Computed values

[the learned potential PET-MAD] Al1 Nb1 Pt1 (Pnma): MLIP energy of the lowest competing structure found relative to the crystal (both relaxed with the same MLIP) = -24 meV/atom
[the learned potential PET-OMATPES] As1 Be1 Na1 Ni2 (P4/nmm): MLIP energy of the lowest competing structure found relative to the crystal (both relaxed with the same MLIP) = -5 meV/atom
[the learned potential PET-OMATPES] Rb2Mn2Co2H13 (Imm2): MLIP energy of the lowest competing structure found relative to the crystal (both relaxed with the same MLIP) = -80 meV/atom
[the learned potential PET-MAD] IrGaAl (F-43m): MLIP energy of the lowest competing structure found relative to the crystal (both relaxed with the same MLIP) = -59 meV/atom
[the learned potential PET-MAD] Be1 Nb1 Pt1 (Pnma): MLIP energy of the lowest competing structure found relative to the crystal (both relaxed with the same MLIP) = 76 meV/atom
[the learned potential PET-MAD] IrAlSi (P21/m): MLIP energy of the lowest competing structure found relative to the crystal (both relaxed with the same MLIP) = -121 meV/atom
[the learned potential PET-MAD] Ba2 Bi2 O5 (C2/m): MLIP energy of the lowest competing structure found relative to the crystal (both relaxed with the same MLIP) = -95 meV/atom
[the learned potential PET-MAD] Au1 Lu1 Te2 (Pna2₁): MLIP energy of the lowest competing structure found relative to the crystal (both relaxed with the same MLIP) = 19 meV/atom
[the learned potential PET-OMATPES] Ni4SnSi3 (Pm): MLIP energy of the lowest competing structure found relative to the crystal (both relaxed with the same MLIP) = -20 meV/atom
[the learned potential PET-OMATPES] KPdCrF6 (R-3m): MLIP energy of the lowest competing structure found relative to the crystal (both relaxed with the same MLIP) = -41 meV/atom
[the learned potential PET-MAD] I1 K5 O6 (C2/m): MLIP energy of the lowest competing structure found relative to the crystal (both relaxed with the same MLIP) = 0.0 meV/atom
[the learned potential PET-OMATPES] Cl3 Co1 H3 O1 (R3c): MLIP energy of the lowest competing structure found relative to the crystal (both relaxed with the same MLIP) = -36 meV/atom
[the learned potential PET-MAD] As2 Te3 (Cm): MLIP energy of the lowest competing structure found relative to the crystal (both relaxed with the same MLIP) = -12 meV/atom
[the learned potential PET-MAD] Be1 Ir1 Nb1 (P6̄2m): MLIP energy of the lowest competing structure found relative to the crystal (both relaxed with the same MLIP) = 50 meV/atom
[the learned potential PET-MAD] Lu1 P3 Y2 (P3̄m1): MLIP energy of the lowest competing structure found relative to the crystal (both relaxed with the same MLIP) = 3 meV/atom